{"formula": "LaNi2Al3", "sg": "Cmcm, no. 63", "case": "r2SCAN structure, axes c < b < a", "xc": "LAK", "areal ballistic conductance for transport normal to the (001) plane [×10¹⁵ S/m²]": 0.331, "areal ballistic conductance for transport normal to the (100) plane [×10¹⁵ S/m²]": 0.424, "areal ballistic conductance for transport normal to the (010) plane [×10¹⁵ S/m²]": 0.363, "areal ballistic conductance for transport normal to the (110) plane [×10¹⁵ S/m²]": 0.395, "areal ballistic conductance for transport normal to the (101) plane [×10¹⁵ S/m²]": 0.348, "areal ballistic conductance for transport normal to the (011) plane [×10¹⁵ S/m²]": 0.325}